Computed values

B3LYP predicts that crednerite (CuMnO₂) has an E_form of -1.59 eV per atom.